First-principles data

At the r2SCAN + Boltzmann transport with a constant mean free path level, ZrNiBi (F-43m) (r2SCAN structure) (remark: not checked against measurements) shows an orbital magnetoresistance with the field perpendicular to the current (three-axis average, field × mean free path = 100 T nm) of 0.65 %, an orbital magnetoresistance with the field perpendicular to the current (three-axis average, field × mean free path = 1000 T nm) of 11 %, an orbital LMR at B × MFP = 100 T nm (mean of three axes) of 0.45 % and an orbital LMR at B × MFP = 1000 T nm (mean of three axes) of 5.5 %.